| compound | symmetry | system | functional | remark | calculated bandgap [eV] | lab value |
|---|---|---|---|---|---|---|
| trigonal CdZn5S6 | P3m1, no. 156 | at 1.5 GPa | HSE06@PBE | - | 2.70 | - |
| CoCl2 | - | sheet, +0.75% uniaxial strain along a shortest lattice vector | PW91 | - | 0.22 | - |
| monoclinic Hf2ZrTiO8 | Pm, no. 6 | - | B3LYP | - | 4.89 | - |
| WCr3O12 | Pm | on the lattice of WMo3O12 | hybrid DFT (HSE06) | doubtful | 1.70 | - |
| monoclinic Al6N5P | Cm, no. 8 | (001) in-plane biaxial strain of -3%, no out-of-plane cell relaxation | HSE06@PBE | - | 1.43 | - |
| trigonal AuCu9Ga2 | P3m1, no. 156 | - | DFT (PBEsol) | - | 0.00 | - |
| ScBCO | - | nanosheet | DFT (PBEsol) | - | 0.39 | - |
| tetragonal YLuO3 | I4/mcm, no. 140 | - | DFT (r2SCAN) | - | 2.22 | - |
| cubic perovskite CaTiO3 | - | - | PBE0 | - | 4.16 | CaTiO3 (Pnma): band gap 3.4 eV |
| tetragonal Pb3S2Se | I4/mmm, no. 139 | +1.5% uniaxial deformation along [001], cell otherwise fixed | DFT (PBE) | - | 0.42 | - |
| Mo3ReS8 | P-6m2 | at 1.5 GPa | optB88-vdW | - | 0.00 | - |
| hexagonal WS2 | P63/mmc, no. 194 | biaxial ε∥ = -2.4%, (0001) plane | DFT (LDA) | - | 0.85 | unstrained WS2 (2H, P63/mmc): band gap 1.35 eV (bulk) |
| ZrTiSnSe6 | - | nanosheet | LAK | - | 0.71 | - |
| rocksalt InN | Fm-3m, no. 225 | - | DFT (PBE) | doubtful: so small a gap may close between the k-points | 0.04 | InN (phase not stated): band gap 0.7 eV (typical value) |
| Zn4HfSnO8 | P2/m | - | HSE06@PBE | - | 3.17 | - |
| PbCaTi2O6 | P4/mmm | at 4.5 GPa | HSEsol | - | 3.25 | - |